{"compound": "MgAg2GeS4", "space_group": "I-42m", "method": "HSE", "formation energy [eV per atom]": -0.63}
{"compound": "monoclinic Mg₃ZnTe₄", "space_group": "Cm, No. 8", "method": "PBEsol+D3", "formation energy [eV per atom]": -0.67}
{"compound": "cubic SrCuP", "space_group": "F-43m, No. 216", "method": "MACE-MPA-0+D3(BJ) (machine-learned potential)", "formation energy [eV per atom]": -0.33}
{"compound": "rhombohedral InSn₂Sb", "space_group": "R3m, No. 160", "method": "HSE", "formation energy [eV per atom]": 0.13}
{"compound": "SrAg", "space_group": "R-3m", "method": "GGA-PBEsol", "formation energy [eV per atom]": -0.20}
{"compound": "Nb4TaC2N3", "space_group": "P-6m2", "method": "HSE", "formation energy [eV per atom]": -0.88}
{"compound": "hexagonal TaZr₃C₂N₂", "space_group": "P-6m2, No. 187", "method": "LDA", "remark": "doubtful: it includes the strain energy of another functional's geometry", "formation energy [eV per atom]": -1.56}
{"compound": "orthorhombic InGa₃As₄", "space_group": "Pmm2, No. 25", "method": "HSE", "formation energy [eV per atom]": -0.43}
{"compound": "InSc2Hf", "space_group": "P4/mmm", "method": "HSE", "formation energy [eV per atom]": -0.27}
{"compound": "tetragonal AuZn₂AlTe₄", "space_group": "I-42m, No. 121", "method": "r²SCAN", "formation energy [eV per atom]": -0.46}
{"compound": "tetragonal BaMgSb", "space_group": "I4/mmm, No. 139", "method": "TM", "formation energy [eV per atom]": -0.78}
{"compound": "monoclinic CoBiS₄", "space_group": "C2/m, No. 12", "method": "vdW-DF2", "formation energy [eV per atom]": -0.29}
{"compound": "Li2PbI4", "space_group": "C2/m", "method": "rev-vdW-DF2", "formation energy [eV per atom]": -1.24}
{"compound": "trigonal CaCu₂AgZn₂", "space_group": "P-3m1, No. 164", "method": "AM05", "formation energy [eV per atom]": -0.10}
{"compound": "orthorhombic TiVIr₂O₈", "space_group": "Immm, No. 71", "method": "GGA-PBEsol", "formation energy [eV per atom]": -1.79}
{"compound": "triclinic Na₂YLiI₅Br", "space_group": "P1, No. 1", "method": "r²SCAN", "formation energy [eV per atom]": -1.73}
{"compound": "orthorhombic HfTaNbC₂", "space_group": "Imm2, No. 44", "method": "optB88-vdW", "remark": "doubtful: it includes the strain energy of another functional's geometry", "formation energy [eV per atom]": -0.75}
{"compound": "monoclinic SrSe₃", "space_group": "Pc, No. 7", "method": "MS-PBEl", "formation energy [eV per atom]": -1.03}
{"compound": "tetragonal HfRu₂Si₂", "space_group": "I4/mmm, No. 139", "method": "r²SCAN", "formation energy [eV per atom]": -0.78}
{"compound": "hexagonal ZrNbAlC", "space_group": "P6₃mc, No. 186", "method": "r²SCAN", "formation energy [eV per atom]": -0.70}
{"compound": "tetragonal MgCu₂Al₃", "space_group": "P4/mmm, No. 123", "method": "GGA-PBEsol", "formation energy [eV per atom]": -0.12}
{"compound": "tetragonal Hf₃TiTa₄Ge₄", "space_group": "I4mm, No. 107", "method": "LDA", "remark": "doubtful: it includes the strain energy of another functional's geometry", "formation energy [eV per atom]": -0.56}
{"compound": "cubic LiMgHgAs", "space_group": "F-43m, No. 216", "method": "SCAN+rVV10", "formation energy [eV per atom]": -0.47}
{"compound": "tetragonal Ca₄SnP", "space_group": "P4/mmm, No. 123", "method": "PET-MAD-S 1.6 (machine-learned potential)", "formation energy [eV per atom]": -0.87}
{"compound": "Ta3Mo3Ge2Si", "space_group": "P-62m", "method": "SevenNet-0 (machine-learned potential)", "formation energy [eV per atom]": -0.46}
{"compound": "SrAg5", "space_group": "F-43m", "method": "MS2", "remark": "doubtful: it includes the strain energy of another functional's geometry", "formation energy [eV per atom]": -0.12}
{"compound": "rhombohedral CaZn₂Al", "space_group": "R-3m, No. 166", "method": "rev-vdW-DF2", "remark": "doubtful: it includes the strain energy of another functional's geometry", "formation energy [eV per atom]": -0.23}
{"compound": "monoclinic Sn₃GeSe₄", "space_group": "Cm, No. 8", "method": "r2SCAN+rVV10", "formation energy [eV per atom]": -0.29}
{"compound": "hexagonal Sc₃Y₂GaN₆", "space_group": "P-6m2, No. 187", "method": "r²SCAN", "formation energy [eV per atom]": -1.62}
{"compound": "orthorhombic Cs₂Sn₂Br₅Cl", "space_group": "Pmc2₁, No. 26", "method": "rev-vdW-DF2", "formation energy [eV per atom]": -1.57}
{"compound": "monoclinic Ba₂Ga₄Te₅Se₃", "space_group": "Pm, No. 6", "method": "r²SCAN", "formation energy [eV per atom]": -1.06}
{"compound": "Ti2SeO", "space_group": "P-62m", "method": "LAK", "remark": "doubtful: it includes the strain energy of another functional's geometry", "formation energy [eV per atom]": -1.41}